Crystal; Symmetry; Case; Method; Remark; Result
ordered InP0.25As0.75; P3m1, trigonal; -; r²SCAN; -; "softest optical mode frequency at q = 0 (negative if unstable) 37.41 cm^-1; directionally averaged lattice thermal conductivity κL at 300 K 25.95 W/m·K; lattice thermal conductivity perpendicular to the c axis at 300 K 26.65 W/m·K; average lattice thermal conductivity of the isotopically pure crystal at 300 K 25.99 W/m·K"
RbPtO6I; P312, trigonal; constrained to the KPtO6I lattice; DD-RSH-CAM; -; calculated E_gap 5.8 eV
CdHg2ZnS4; Cm; -1.5% uniaxial strain along [100], other dimensions held; Stillinger-Weber (force field); without LO-TO splitting; top zone-centre optical mode 434 cm^-1
Zr3S4Te2; P-3m1, trigonal; 1.5 GPa; r2SCAN+rVV10; -; softest optical mode frequency at q = 0 (negative if unstable) 24.37 cm^-1
potassium silver zirconium fluoride KAgZrF6; P312, trigonal; -; SCAN+rVV10; -; V/N 18 Å3/atom
La3Y3Zn3Mg2Al; Imm2, orthorhombic; -; GGA-PBEsol; without LO-TO splitting; top zone-centre optical mode 232 cm^-1
ordered Rb0.5Na0.5Mg0.25Zn0.75As; Fmm2, orthorhombic; 4.5 GPa; r²SCAN; -; softest optical mode frequency at q = 0 (negative if unstable) 79.43 cm^-1
TiV2Ru intermetallic; F-43m, cubic; -; vdW-DF-cx; -; "mean density of states in a window of roughly ±0.2 eV centred on EF 1.120 states/eV per atom; mean carrier speed at the Fermi energy 3.839 10⁵ m/s"
YBiO2S; P3m1, trigonal; -; GGA-PBEsol; -; "ρ_calc 7.034 g/cc; average nearest-neighbour interatomic distance 2.396 Å; unit cell dimension a 3.836 Å; c 6.707 Å; avg. NN distance at the Y site (4 neighbors) 2.278 Å"
LiCdPSe4; I-4, tetragonal; -; GGA-PBEsol; -; enthalpy of formation -0.5 eV per atom
ordered CsCuClI0.5Br0.5; Amm2, orthorhombic; uniaxially strained by +3% along [001]; HSE; -; "longest Cs bond length in the first coordination shell 3.521 Å; ⟨ε⊥⟩ -0.964 %"
Li2SiS3; Cmc21; -; GGA-PBEsol; -; total (electronic + ionic) dielectric constant 7
In3NAsSb; P3m1; -; GGA-PBEsol; doubtful; "free-carrier plasma energy in the c direction 1.306 eV; ρλ product along [001] 130.6 10⁻¹⁶ Ω m²"
TaPdAl; I4mm; -; PET-OMat-S (machine-learned potential); without LO-TO splitting; top zone-centre optical mode 327 cm^-1
BeInAlSeS3; P1, triclinic; -; HSE; -; mixing energy relative to BeInAlSe4 and BeInAlS4 in the I-4 structure 3.736 meV/atom
BGa3Al4N8; P3m1, trigonal; -; r²SCAN; -; V/N 10 Å3/atom
Ta4C3Si; Pmm2, orthorhombic; constrained to the Mo4C3Si lattice; HSE; -; calculated E_gap 0.0 eV
ordered Mg0.75Zn0.25Se; P-43m, cubic; -; r²SCAN; without LO-TO splitting; top zone-centre optical mode 310 cm^-1
Cd2AsCl; I-42d, tetragonal; -; r²SCAN; -; V/N 29 Å3/atom
TaMoAsP; Imm2, orthorhombic; -; PET-OMat-S (machine-learned potential); -; "shear modulus (VRH average) 89.46 GPa; Hill Young's modulus EH 231.8 GPa; Poisson's ratio (Hill) 0.296; longitudinal sound speed in the polycrystalline material 5.596 km/s; polycrystalline shear wave velocity 3.014 km/s; ΘD (elastic) 396.4 K"
vanadium sulfide V2S5; P2_1/m, monoclinic; +1% (001) biaxial strain; r2SCAN+rVV10; -; "strain energy Es 1.301 meV/atom; average of the two in-plane principal stresses (tension taken as positive) 1.035 GPa"
Mo2GaC MAX phase; -; -; HSE; -; mean density of states in a window of roughly ±0.2 eV centred on EF 0.449 states/eV per atom
ordered LuSBr0.5I0.5; Pmm2, orthorhombic; -; r2SCAN+D3(BJ); without LO-TO splitting; top zone-centre optical mode 329 cm^-1
GaAlAs2; I-42d; on the lattice of GaAlP2; HSEsol; -; calculated E_gap 1.8 eV